Computed values

| Formula | Space group | Theory | Remark | Result |
|---|---|---|---|---|
| orthorhombic BiSbOSe₂ | Cmc2₁, no. 36 | r2SCAN | - | hole effective mass (harmonic mean over directions) 0.505 m₀; highest Gamma-point phonon wavenumber of the calculated cell 411.9 1/cm |
| rhombohedral Ga₄HgP₄S | R3m, no. 160 | PBEsol | - | hole effective mass (harmonic mean over directions) 0.207 m₀ |
| trigonal barium aluminum tin hydride (BaAlSnH) | P3m1, no. 156 | r2SCAN | doubtful: two programs disagree under PBEsol | hole effective mass (harmonic mean over directions) 0.226 m₀ |
| tetragonal ScYAs₂O₈ | I4̄m2, no. 119 | PBEsol | - | hole effective mass (harmonic mean over directions) 2.673 m₀; Hill shear modulus 63.00 GPa; VRH Young's modulus 164.7 GPa; C11 241.9 GPa; C12 48.33 GPa; C13 101.1 GPa |
| tetragonal Zn₂GeSiP₄ | I4̄, no. 82 | PBEsol | - | hole effective mass (harmonic mean over directions) 0.273 m₀; Hill shear modulus 53.14 GPa; VRH Young's modulus 132.7 GPa; C11 137.2 GPa; C12 61.65 GPa; C13 64.30 GPa |
| monoclinic silver mercury indium selenide (AgHgInSe₃) | Cm, no. 8 | AK13 | doubtful | hole effective mass (harmonic mean over directions) 0.255 m₀ |
| cubic Zr-Au-Al compound ZrAuAl | F4̄3m, no. 216 | r2SCAN | - | hole effective mass (harmonic mean over directions) 0.302 m₀ |
| cubic beryllium magnesium sulfide (BeMg₃S₄) | P4̄3m, no. 215 | BEEF-vdW | - | hole effective mass (harmonic mean over directions) 0.760 m₀; Hill shear modulus 26.77 GPa; VRH Young's modulus 70.17 GPa; C11 82.59 GPa; C12 51.31 GPa; C44 38.37 GPa |
| monoclinic PbB₂Se₃S | C2, no. 5 | r2SCAN | - | hole effective mass (harmonic mean over directions) 0.488 m₀; highest Gamma-point phonon wavenumber of the calculated cell 731.0 1/cm; mixing enthalpy with respect to I422 PbB₂Se₄ and I422 PbB₂S₄ 3.158 meV/atom |
| rhombohedral calcium lanthanum tantalum oxide (Ca₂LaTaO₆) | R3̄, no. 148 | PBEsol | - | hole effective mass (harmonic mean over directions) 2.752 m₀; Hill shear modulus 63.01 GPa; VRH Young's modulus 163.2 GPa; C11 246.5 GPa; C12 114.3 GPa |
| KGaGe | P63/mmc | PBEsol | doubtful: the gap is so narrow that the bands may be inverted | hole effective mass (harmonic mean over directions) 0.040 m₀ |
| monoclinic Cd₄MgSe₃S₂ | C2, no. 5 | PBEsol | - | hole effective mass (harmonic mean over directions) 0.288 m₀; Hill shear modulus 16.14 GPa; VRH Young's modulus 44.07 GPa; highest Gamma-point phonon wavenumber of the calculated cell 333.7 1/cm; mixing enthalpy with respect to I4̄ MgCd₄S₅ and I4̄ MgCd₄Se₅ 0.567 meV/atom; Voigt-Reuss-Hill Poisson ratio ν_VRH 0.365 |